Calculated properties

| Crystal | Space group | Case | Method | Remark | Result |
|---|---|---|---|---|---|
| TiAl7 | P2/m | neutral N interstitial, 32-atom cell, Ti-rich | hybrid DFT (HSE06) | doubtful: it includes the strain energy of another functional's geometry | formation energy -0.60 eV |
| ordered Ga0.75Al0.25P0.75As0.25 | Pmm2, No. 25 | selenium at the phosphorus position (site 3 of 6), 1 out of 12 | DFT (r2SCAN) | - | substitution energy 0.96 eV |
| LiInSi2O6 | C2/c | Ga substituting for Si, 1 in 8 | DFT-PBEsol | - | lattice constant a 9.829 Å; lattice constant b 9.145 Å; lattice constant c 5.447 Å; mean distance from the doped site to its 4 nearest neighbours 1.825 Å; change in volume per atom 1.357 % |
| Zr3Sn | Pm-3m, No. 221 | - | DFT (r2SCAN) | - | bulk modulus 105 GPa |